Relaxed structures from a DFT study of these cases:
- bulk tetragonal (P4mm) PbZr0.5Ti0.5O3; ordered alloy, stress-free
- bulk fcc Rh; stress-free
- a shorted capacitor of tetragonal (P4mm) PbZr0.5Ti0.5O3 (001) between Rh(001) electrodes; 17 cation planes thick, ending in (Zr,Ti)O2, ordered alloy, fcc Rh strained to fit the film, abrupt single-domain model

They can include metastable forms, forms that only their symmetry keeps from distorting, and reference structures, such as a clean host or a free molecule. Many lattices were held, and may come from another functional. Learned potentials proposed many of the starting structures, and made any amorphous part.

A periodic stack of film and electrode (52 O, 16 Pb, 25 Rh, 9 Ti and 9 Zr atoms), relaxed in r2SCAN+rVV10 with its third lattice vector free, with forces of up to 0.10 eV/Å left:
111
Lattice="5.6398 0 0 0 5.6398 0 -1.128 2.2559 46.5744" pbc="T T T"
Pb 2.809 2.809 0.008
Pb 5.636 5.627 0.009
O 1.351 1.44 1.607
O 4.258 1.466 1.607
O 1.376 4.163 1.613
O 4.295 4.198 1.612
Zr 2.815 5.628 1.911
Ti -0.008 2.807 1.97
O -0.018 2.792 3.738
O 2.802 5.612 3.901
Pb 2.802 2.792 4.251
Pb -0.018 5.612 4.251
O 1.344 1.43 5.838
O 4.261 1.43 5.838
O 1.344 4.153 5.837
O 4.261 4.153 5.837
Zr 2.802 5.612 6.129
Ti -0.018 2.792 6.198
O -0.018 2.792 7.964
O 2.802 5.612 8.13
Pb 2.802 2.792 8.481
Pb -0.018 5.612 8.481
O 1.344 1.43 10.068
O 4.261 1.43 10.068
O 1.344 4.153 10.068
O 4.261 4.153 10.068
Ti -0.018 2.792 10.431
Zr 2.802 5.612 10.358
O -0.018 2.792 12.196
O 2.802 5.612 12.359
Pb 2.802 2.792 12.711
Pb -0.018 5.612 12.711
O 1.344 1.43 14.296
O 4.261 1.43 14.297
O 1.344 4.153 14.297
O 4.261 4.153 14.297
Zr 2.802 5.612 14.586
Ti -0.018 2.792 14.658
O -0.018 2.792 16.424
O 2.802 5.612 16.588
Pb 2.802 2.792 16.941
Pb -0.018 5.612 16.941
O 1.344 1.43 18.528
O 4.261 1.43 18.528
O 1.344 4.153 18.527
O 4.261 4.153 18.527
Zr 2.802 5.612 18.817
Ti -0.018 2.792 18.891
O -0.018 2.792 20.656
O 2.802 5.612 20.818
Pb 2.802 2.792 21.171
Pb -0.018 5.612 21.171
O 1.344 1.43 22.753
O 4.261 1.43 22.753
O 1.344 4.153 22.758
O 4.261 4.153 22.758
Zr 2.802 5.612 23.046
Ti -0.018 2.792 23.117
O -0.018 2.792 24.881
O 2.802 5.612 25.049
Pb 2.802 2.792 25.393
Pb -0.018 5.612 25.394
O 1.348 4.13 26.928
O 4.265 4.157 26.927
O 1.315 1.402 27.036
O 4.236 1.441 27.031
Ti -0.018 2.807 27.346
Zr 2.801 5.595 27.277
O -0.07 2.926 29.113
O 2.747 5.373 29.276
Pb 2.908 2.76 29.548
Pb 0.049 5.619 29.548
O 1.415 1.523 30.975
O 4.324 6.908 30.959
O 3.959 3.877 31.396
O 1.015 4.353 31.4
Ti -0.037 2.682 31.55
Zr 2.769 5.63 31.493
Rh 3.984 3.471 33.501
Rh 0.676 4.63 33.505
Rh 1.761 2.353 33.845
Rh -0.485 6.863 33.819
Rh 2.909 5.729 34.023
Rh 0.061 2.935 35.741
Rh 3.473 1.822 35.805
Rh 2.311 4.028 35.826
Rh 4.604 5.147 35.83
Rh 1.178 6.302 35.8
Rh 1.752 2.34 37.825
Rh 4.014 3.474 37.832
Rh 0.625 4.595 37.829
Rh 2.881 5.731 37.818
Rh -0.499 6.856 37.828
Rh 0.022 2.914 39.837
Rh 2.334 4.058 39.829
Rh 1.17 6.251 39.845
Rh 3.465 7.393 39.833
Rh 4.571 5.158 39.9
Rh 1.75 2.342 41.562
Rh 3.949 3.437 41.99
Rh 0.632 4.528 41.995
Rh 2.856 5.769 41.958
Rh -0.451 6.855 41.953
O 3.49 3.463 44.004
O 0.559 4.071 44.013
O 2.897 6.165 43.995
O -0.057 6.762 43.997
Zr 1.707 2.278 44.24
Ti 4.532 5.105 44.364
O -1.112 5.098 46.124
O 1.702 2.266 46.213
